First-principles data

We ran LDA on an Al dopant on a Sn site (Al_Sn) in SnPb3Zr5 [P63/mcm, No. 193] (site fraction 1/4) (remark: doubtful: it includes the strain energy of another functional's geometry) and found that its substitutional energy is 0.09 eV.